crystal & symmetry & system & functional & electron effective mass [m_0] \\
\hline
Ba2ZrTiO6 & P4/mmm & +2% biaxial strain in the (110) plane & GGA-PBEsol & 0.63 \\
SnGeO$_4$ & Pmn2$_1$ & -2% uniaxial strain along [100] & mBJ & 0.28 \\